Simulation summary

AlGa4InN6 in Cm, substitutional carbon impurity at the nitrogen site (site 3 of 4), substituted fraction x = 1/18
functional: PBE
remark: doubtful: the moment doesn't fit the electron count, so bands are partly filled on this k-mesh
net spin moment of the cell: 0.782 μB
largest spin moment on one atom: 0.200 μB